{"formula": "AlGa5Si6P6", "sg": "Cm", "xc": "DFT-HSE06", "formation energy per atom [eV atom⁻¹]": -0.3}
{"formula": "tetragonal LaMn2O7Sr2", "sg": "I4mm", "case": "V_O^{×} (site 4 of 5), vs. pure elements, 48 atoms/cell", "xc": "DFT-r2SCAN", "formation energy E_f [eV]": 3.6}
{"formula": "rhombohedral Mn2Pd4SbSn", "sg": "R-3m", "case": "Co_Mn, on 1 of 8 sublattice sites", "xc": "DFT-PBEsol", "average DOS within approximately ±0.4 eV of the Fermi level [states/eV per atom]": 0.557, "spin polarisation in the vicinity of the Fermi level [%]": -25.29, "net μ_spin per cell [Bohr magnetons]": 30.73, "largest local spin magnetic moment μ_spin [Bohr magnetons]": 3.950}
{"formula": "V3W3Mo", "sg": "P-1", "case": "Re substituting for Mo, 1 in 4", "xc": "DFT-HSE06", "average DOS within approximately ±0.4 eV of the Fermi level [states/eV per atom]": 0.564}
{"formula": "(1 0 0)-oriented tetragonal gadolinium vanadate surface", "sg": "I4_1/amd", "case": "3.6 Å thick layer", "xc": "DFT-HSE06", "E_vac − E_VBM [eV]": 8.0}
{"formula": "(1 0 0)-oriented orthorhombic Al4MoRu surface", "sg": "Cmmm", "case": "9.0 Å thick layer", "xc": "DFT-r2SCAN", "surface formation energy [J m-2]": 1.7}
{"formula": "(11-20)-oriented hexagonal CaCuSb surface", "sg": "P6_3/mmc", "case": "4.4 Å thick layer", "xc": "DFT-PBEsol", "E_vac − E_VBM [eV]": 4.1}
{"formula": "(10-10)-oriented hexagonal CuGaU surface", "sg": "P6_3/mmc", "case": "4.0 Å thick layer", "xc": "PET-OMat-S (machine-learned potential)", "surface formation energy [J m-2]": 1.3}
{"formula": "orthorhombic CdHgS2", "sg": "Fdd2", "xc": "DFT-PBEsol", "remark": "doubtful: the gap is so narrow that the bands may be inverted", "effective mass of electrons [m0]": 0.03}
{"formula": "(11-20)-oriented rhombohedral CoIn2NiSb2 surface", "sg": "R3m", "case": "6.5 Å thick layer", "xc": "MACE-MPA-0 (machine-learned potential)", "surface formation energy [J m-2]": 0.6}
{"formula": "TlSbF6", "sg": "C2/m", "case": "(100) surface, 3.8 Å film", "xc": "HSE12s", "CBM depth below vacuum [eV]": 3.5}
{"formula": "(1 1 0)-oriented orthorhombic calcium iridate surface", "sg": "Cmcm", "case": "12.1 Å thick layer", "xc": "DFT-HSE06", "remark": "doubtful: it includes the strain energy of another functional's geometry", "surface formation energy [J m-2]": 1.6}